First-principles data

r²SCAN run on low-density amorphous InGaZnO4 (5.53 g/cm³), O atom (bonded to 1 In and 2 Zn; 2.68 Å from the defect) at interstitial H (charge +1; as a hydroxyl; nearest metals Zn at 2.4 Å, Zn at 2.4 Å, Zn at 2.4 Å, Ga at 2.4 Å and In at 2.7 Å) (remark: not checked against measurements; a learned potential made the glass; without the cell's charged background, about 0.2 eV higher per unit of positive charge; with the core hole its sign may differ) finished: initial-state O 1s core-level shift (CLS) from the mean O binding energy in the defect-free film = -0.44 eV, initial-state O 1s core-level shift (CLS) from the same atom's binding energy in the pristine structure = 0.27 eV